Computed values

[r²SCAN on HSE06 geometries] m-O2Zr, tantalum-calcium pair (Ta_Zr–Ca_Zr), charge 0, spin 1/2, about C1 symmetry, nucleus: Zr with 7 O at 2.07 to 2.22 Å, 2.22 Å from the atom with the most spin (remark: this charge is never the stable one; the isotropic part lacks core polarization; in a test radical the isotropic part was over 25% off the all-electron value): Zr-91 spin-dipolar hyperfine constant A_dip (A∥ = A_iso + 2A_dip) = 0.39 MHz